Computed values

Cs3SnPSe7 [P-1], neutral Cs vacancy (9-fold site), 24-atom cell, from the pure elements by LDA (remark: doubtful: it includes the strain energy of another functional's geometry) → E_f 3.9 eV